## Ba2LaS3 [C2/m]
r2SCAN+rVV10 results
maximum ρλ over the transport axes: 32.5 ×10⁻¹⁶ Ω m²

## AgMg$_2$GaTe$_4$ [I$\bar{4}$2m]
r2SCAN+rVV10 results
bandgap pressure coefficient α$_P$: 79.3 meV/GPa
calculated band gap volume deformation potential: -3.41 eV
calculated volume deformation potential of the minimum direct band gap: -3.43 eV
incompressibility K: 43.0 GPa

## Fe$_5$Ir [Cmmm]
DFT (r2SCAN) results
Fe 3d projected DOS at the Fermi level (states/eV per Fe atom): 0.51
Ir 5d projected DOS at the Fermi level (states/eV per Ir atom): 0.35

## NaCrSe$_2$ [R$\bar{3}$m]
DFT (r2SCAN) results
Na-site V$_{zz}$: -0.32 ×10²¹ V/m²
EFG asymmetry (Na): 0.00
size of the Na NMR quadrupolar coupling C$_Q$: 0.810 MHz
maximum sodium nuclear quadrupole resonance (NQR) frequency: 0.405 MHz
Cr-site V$_{zz}$: 0.86 ×10²¹ V/m²
EFG asymmetry (Cr): 0.00

## Ba$_4$Pd$_2$Bi$_5$ [P2/m]
r2SCAN+rVV10 results
real part of the dielectric function at 633 nm: 1.9
dielectric loss factor ε″ at 633 nm wavelength: 11

## KLiInAs2 [C2/m]
r2SCAN+rVV10 results
K-site V$_{zz}$: 2.13 ×10²¹ V/m²
EFG asymmetry (K): 0.31
size of the K NMR quadrupolar coupling C$_Q$: 3.10 MHz
maximum potassium nuclear quadrupole resonance (NQR) frequency: 1.58 MHz
Li-site V$_{zz}$: -0.119 ×10²¹ V/m²
EFG asymmetry (Li): 0.54

## Ba$_3$InGaGe$_2$ [Imm2]
DFT (r2SCAN) results
size of the Ga NMR quadrupolar coupling C$_Q$: 5.08 MHz
maximum gallium nuclear quadrupole resonance (NQR) frequency: 2.59 MHz

## CsAgBrF [P6$_3$mc]
r2SCAN+rVV10 results
effective mass of conduction electrons within the a–b plane: 0.31 m0
conduction-band effective mass along c: 0.67 m0